With r2SCAN, we obtain for Y3Cu2Ga9 (Immm) an electrons per atom (filled shells, Ga 4p) of 2.2 and a band centre from the Fermi level (filled shells, Ga 4p) of -3.72 eV. With r2SCAN, we obtain for zinc-blende BP (F-43m) an electrons per atom (filled shells, B 2p) of 2.7, a band centre from the valence band top (filled shells, B 2p) of -5.23 eV, an electrons per atom (filled shells, P 3p) of 3.1 and a band centre from the valence band top (filled shells, P 3p) of -5.03 eV. With r2SCAN, we obtain for scandium titanium ruthenium silicide (Sc2TiRu5Si2) (P4/mbm, No. 127) an electrons per atom (filled shells, Si 3p) of 2.7 and a band centre from the Fermi level (filled shells, Si 3p) of -4.21 eV. With r²SCAN+U, we obtain for MnRb2Cl2F4 (I4/mmm, No. 139) an electrons per atom (filled shells, F 2p) of 5.6 and a band centre from the valence band top (filled shells, F 2p) of -2.64 eV.